Computed values

Formula, System, Functional, Remark, Φ (with adsorbate) [eV]
clean Ru(0001) surface, "reacted SF4 (split into F3S (on Ru) and F (on Ru)), adsorbate coverage of 0.99 per nm²", r2SCAN on r2SCAN+rVV10 geometries, other products may be lower, 5.71
clean Mo(110) surface, "intact adsorbed HfCp2Cl2, adsorbate coverage of 0.89 per nm²", r2SCAN on r2SCAN+rVV10 geometries, "at best metastable, as a reacted form is lower", 2.98
clean Ir(111) surface, "intact adsorbed CF, adsorbate coverage of 0.98 per nm²", r2SCAN on r2SCAN+rVV10 geometries, -, 5.65